We ran rev-vdW-DF2 on the band of the bend of OH bonded to Mo and Zn (the higher in wavenumber of 2 such; one mode per cell) at the reacting site after the step O-H* + MoO2Cl2 → O-MoO2Cl* + HCl on hydroxylated wurtzite ZnO(0001) slab carrying 5.6 bridging OH groups per square nanometer (1.1 nm² cell) (remark: such values missed their lab check in r2SCAN+rVV10; the slab has an unscreened polarization field; the product may have lower forms) and found that its harmonic vibrational frequency is 879 cm-1. When a vacancy of Si next to interstitial H in diamond cubic Si (Fd-3m) (charge +1, C3v symmetry, local vibrational mode: the highest of 2, mainly a stretch of Si-H) is calculated with HSE06 at r2SCAN's lattice, the harmonic wavenumber for a supercell of 64 lattice sites with single-k-point sampling is 2155 cm-1. When gaseous SnCl3⁺ (singlet, cation of: tin trichloride) is calculated with ωB97X-D3(BJ), the vibrational wavenumber in the harmonic approximation (mode 1 out of 6, lowest first) is 106 cm-1, the vibrational wavenumber in the harmonic approximation (mode 2 out of 6, lowest first) is 106 cm-1, the vibrational wavenumber in the harmonic approximation (mode 3 out of 6, lowest first) is 112 cm-1, the vibrational wavenumber in the harmonic approximation (mode 4 out of 6, lowest first) is 412 cm-1, the vibrational wavenumber in the harmonic approximation (mode 5 out of 6, lowest first) is 481 cm-1 and the vibrational wavenumber in the harmonic approximation (mode 6 out of 6, lowest first) is 481 cm-1. When the point defect C_Al in sapphire (alumina) (charge +3, C1 but nearly C3 symmetry, local vibrational mode: the 2nd highest of 3) is calculated with RPBE at r2SCAN's lattice (remark: its lab check passed, but had no case like this), the harmonic frequency is 1367 cm-1. We ran PBEsol at r2SCAN's lattice on a N_i-O_i pair in 4H-silicon carbide (4H polytype, charge +1, Cs symmetry, local vibrational mode: the 2nd highest of 5 found about its light atoms) and found that its harmonic frequency is 1099 cm-1. We ran PBEsol at r2SCAN's lattice on an Al_Ga-H_i pair in hexagonal gallium nitride (charge -1, Cs symmetry, local vibrational mode: the highest of 6) and found that its harmonic frequency is 1490 cm-1. We ran r2SCAN+rVV10 on the band of the antisymmetric C-H stretch of CH3 bonded to N (the 3rd highest in wavenumber of 4 such; 2 modes per cell) at the reacting site after the step Hf(NEtMe)4 → Hf(NEtMe)3* + NEtMe* on bare α-quartz SiO2(0001), closed by siloxane bridges (1.4 nm² cell) (remark: such values missed their lab check in r2SCAN+rVV10; the product may have lower forms) and found that its intensity-weighted band center in the harmonic approximation is 3070 cm-1, its band position with Morse anharmonic correction is 2942 cm-1 and its harmonic frequency with H replaced by D is 2269 cm-1. When the point defect H_i in molybdenite (molybdenum disulfide) (P63/mmc) (2H polytype, at the measured lattice, charge 0, Cs symmetry, local vibrational mode: the highest of 3, mainly a stretch of S-H) is calculated with RPBE, the harmonic frequency is 1944 cm-1.